DFT results

Compound & Symmetry & System & Functional & Remark & Result \\
\hline
MoN & Pnma, no. 62 & vacancy-mediated migration of Au, on Mo's site, paired with a vacancy of Mo, axes b < c < a & RPBE on r2SCAN geometries & the same calculation in r2SCAN missed its lab check; the perfect host can distort, which makes this less sure; a structure wasn't relaxed in its final electronic state & activation energy of diffusion at a fixed vacancy concentration 2.07 eV \\
O vacancy near the interface of an amorphous Al$_2$O$_3$ layer on a MoS$_2$ monolayer & - & 4.8 Å into the amorphous Al2O3 from interface 2, at a site bonded to 3 Al & TASK & one site in one model; shallow levels aren't counted; a lower structure may be missing & lowest-energy charge state throughout the monolayer MoS$_2$ gap 2 e \\
reaction Al(N(CH3)2)2(Cp)* → Al(N(CH3)2)2* + (Cp)* on Al-terminated D023-ZrAl3(110) & - & - & r2SCAN+rVV10//rev-vdW-DF2 & the same calculation in rev-vdW-DF2 missed its lab check & transition-state energy relative to the adsorbed reactant 0.52 eV; transition-state energy referenced to the vapor-phase reactant -2.68 eV \\
a-In–Ga–Zn–O with cation ratio In:Ga:Zn = 2:1:2 & - & In atom (bonded to 5 O; 2.42 Å from the defect) at an O vacancy with one H 3.5 Å away (charge -1; as H on metal; the missing O was bonded to 1 In, 1 Ga and 1 Zn; the metals nearest to the vacant site are Zn at 1.7 Å, In at 1.9 Å, In at 2.4 Å, Zn at 3.3 Å and In at 3.4 Å) & LAK on r2SCAN geometries & such values missed their lab check, which had only other elements; a learned potential made the glass; it may ionize in a larger cell; metals trap two of the electrons, and in HSE06 such forms are almost never as stable as charge +1 & indium-115 quadrupolar coupling C_Q 255 MHz \\